Crystal; System; Functional; Remark; Result
the reaction H2O* → OH* + H* on Ru(0001) precovered with 5.9 C2H5 per nm²; 1.02 nm² cell; RPBE//rev-vdW-DF2; not checked against measurements; ΔE of reaction with adsorbates at infinite separation 0.10 eV
cyclo[C(CH2)CCHCHCH]* → cyclo[C(CH2)CCCHCH]* + H* on the Al-terminated D0_23-ZrAl3(110) surface; -; RPBE//rev-vdW-DF2; not checked against measurements; ΔE of reaction with adsorbates at infinite separation -0.11 eV
reaction Ni(Me-amd)* → Ni* + Me-amd* on Al-terminated NiAl(100); Me-amd: N,N'-dimethylacetamidinate; RPBE//rev-vdW-DF2; this method puts whole depositions too far uphill; ΔE of reaction with adsorbates at infinite separation -0.36 eV
reaction Ni(CH3NC(CH3)NCH2)(Me-amd)* → Ni(Me-amd)* + CH3NC(CH3)NCH2* on Ni/Si-terminated NiSi(010) (axes b < a < c); Me-amd: N,N'-dimethylacetamidinate; optB88-vdW//rev-vdW-DF2; "this method puts whole depositions too far uphill; the surface itself rearranges"; ΔE of reaction with adsorbates at infinite separation -1.22 eV
Si(100)-2×1 with the dangling bond of every dimer atom saturated by one Cl; "etch step (*Si)2(*SiCl)SiCl + Cl(g) → Si-Cl-Si, with the radical bridging the two atoms whose bond has parted (Cl• breaking the Si-Si dimer bond; doped with As; As in place of a subsurface Si, two bonds from the site), A_cell = 1.18 nm²"; HSE06-D3(BJ)//r²SCAN+rVV10; "not checked against measurements; a state is metallic, and so sensitive to the k-mesh; for very heavy doping, and the dopant's effect is uncertain by about 0.1 eV; its electronic state is in doubt; without the halogen atom's spin-orbit coupling"; reaction energy from separated reactants to product -1.30 eV
NH2/NH-terminated a-Si3N4 (4.3 NH2 nm⁻², 4.3 NH nm⁻²); etch step (*N)3Si(NH2) + HF(g) + NH3(g) → (*N)2SiF(NH2) + *NH + NH3(g) (HF breaking the Si-N back bond, with NH3 as the proton's relay), four-coordinate Si site, Si-N = 1.73/1.73/1.79/1.79 Å in the initial state, 1.79 Å bond dissociates, 1.16 nm² periodic cell; RPBE//r²SCAN+rVV10; "not checked against measurements; one patch of a glass that a learned potential made; one site of one small amorphous model; the product has a lower form; the surface is metastable, as it has a lower form"; reaction energy from separated reactants to separated products at the most favorable site found -1.66 eV
GeSe in non-crystalline form; reaction Ge-Se + CH3OH → Ge-OCH3 + H-Se of one molecule with one Ge-Se bond, for a representative 2.42 Å Ge–Se bond, attacked Ge coordinated by 3 Se and 1 Ge, leaving Se by 2 Ge, Ge–Se–Ge angle 93°; rev-vdW-DF2 on r²SCAN+rVV10 geometries; "the same calculation in r2SCAN+rVV10 missed its lab check on reaction energies; a learned potential made the glass; other bonds change too"; ΔE_r with respect to the isolated gas molecule and the empty glass host (exothermic if < 0) 1.64 eV
Si-rich a-SiN:H with 13 at.% H (Si52N56H16 model); reaction Si-H + HCl → Si-Cl + H2 of one molecule with one Si-H bond, at one 1.5 Å bond picked for a low transition state and for a low product, with the attacked Si bonded to 1 H, 2 N and 1 Si, and the leaving H to 1 Si; rev-vdW-DF2 on r²SCAN+rVV10 geometries; "the same calculation in r2SCAN+rVV10 missed its lab check on reaction energies; the glass is a bond-switching model"; net reaction energy (zero at infinitely separated molecule and glass, byproduct evolved as free gas, exothermic negative) -1.27 eV
HCl* → Cl* + H* on Cl-precovered Mo(321) (7.2 Cl atoms/nm²); slab cell with a surface area of 1.11 nm²; rev-vdW-DF2; not checked against measurements; ΔE of reaction with adsorbates at infinite separation -2.06 eV
wurtzite-structure ZnO(0001) fluorinated with 5.6 bridging F/nm²; etch step *ZnF2 + HCl(g) → *ZnF2-Cl + H (on 1 F), where Cl is shared with Zn (HCl splitting its H-Cl bond), A_cell = 1.08 nm²; r²SCAN+rVV10; "not checked against measurements; other bonds change too; the polar slab has an unscreened field; the product isn't quite the equation's"; reaction energy from separated reactants to product -1.20 eV
NO(a) → N(a) + O(a) dissociation step on the Rh(100) facet; -; RPBE//rev-vdW-DF2; not checked against measurements; ΔE of reaction with adsorbates at infinite separation -0.58 eV
reaction AlI* → Al* + I* on Al-terminated Al3Ta(110) precovered with 17.2 Al per nm²; slab cell with a surface area of 1.4 nm²; RPBE//rev-vdW-DF2; this method puts whole depositions too far uphill; ΔE of reaction with adsorbates at infinite separation 0.30 eV
Si36F8O68 model of FSG (SiOF) containing 7 atom % F; reaction Si-F + H2S → Si-SH + HF of one molecule with one Si-F bond, average of 3 typical bonds; r²SCAN on r²SCAN+rVV10 geometries; "the same calculation in r2SCAN+rVV10 missed its lab check on reaction energies; the glass is a bond-switching model"; net reaction energy (zero at infinitely separated molecule and glass, byproduct evolved as free gas, exothermic negative) 1.21 eV
the reaction CH3OH* → CH3O* + H* on Ir(111) precovered with 2.5 Me-amd per nm²; 1.61 nm² cell, Me-amd: N,N'-dimethylacetamidinate; r²SCAN+rVV10//rev-vdW-DF2; not checked against measurements; ΔE of reaction with adsorbates at infinite separation -0.04 eV
reaction I2* → 2 I* on Si-terminated MnP-type RhSi(011) (axes b < a < c) precovered with 8.8 Cl per nm²; slab cell with a surface area of 1.58 nm²; optB88-vdW//rev-vdW-DF2; not checked against measurements; ΔE of reaction with adsorbates at infinite separation -1.16 eV
H transfer to the surface (Si2H6* → SiH3SiH2* + H*) on the Si-terminated NiSi2(111) slab with a preadsorbed Cl layer of 9.5 atoms nm⁻²; slab cell with a surface area of 1.15 nm²; r²SCAN+rVV10//rev-vdW-DF2; "not checked against measurements; the surface itself rearranges; the layer rearranges into a higher form than its reference, and a lower one may exist"; ΔE of reaction with adsorbates at infinite separation 0.54 eV